Computed values

crystal; case; method; remark; result
SrTiO3-based perovskite alloy with 1 La on the Sr sublattice and 1 Al on the Ti sublattice per 4 formula units; coherent epitaxial (001) film on LaNiO3, most stable of the arrangements tested, P2 structure; r²SCAN+rVV10; "not checked against measurements; for one orientation of the dopants"; "effective coordination number of La 10.8; largest displacement of La from its ideal site 0.09 Å; mean bond length of Ti 1.941 Å; shortest bond of Ti 1.923 Å; effective coordination number of Ti 6; largest displacement of Ti from its ideal site 0.03 Å"
lanthanum–silicon co-doped tetragonal Hf0.5Zr0.5O2 (P42/nmc), on 6.25% and 3.12% of cation sites respectively, with 1.56% of O sites vacant as compensation; fully relaxed, single Zr15Hf14La2SiO63 SQS; r²SCAN+rVV10; -; "effective coordination number of La 7.8; mean bond length of La 2.429 Å; effective coordination number of Hf 6.7; mean bond length of Hf 2.140 Å; effective coordination number of Zr 6.5; mean bond length of Zr 2.143 Å"
CaTiO3-based perovskite alloy with 1 La on the Ca sublattice and 1 N on the O sublattice per 8 formula units; space group P1, fully optimized lattice, most stable atomic arrangement found; r²SCAN+rVV10; not checked against measurements; "effective coordination number of La 8.5; largest displacement of La from its ideal site 0.12 Å; mean bond length of Ti 1.957 Å; shortest bond of Ti 1.868 Å; effective coordination number of Ti 5.9; largest displacement of Ti from its ideal site 0.11 Å"
tetragonal (P42/nmc) HfO2 with La on 3.12% of the cation sites, Sc on 3.12% of the cation sites and compensating vacancies on 1.56% of the O sites; stress-free, one quasi-random Hf30LaScO63 cell; r²SCAN+rVV10; the tetragonal cell is distorted, and is tetragonal only on average; "effective coordination number of La 7.9; mean bond length of La 2.478 Å; effective coordination number of Hf 6.6; mean bond length of Hf 2.131 Å; effective coordination number of Sc 7.6; mean bond length of Sc 2.228 Å"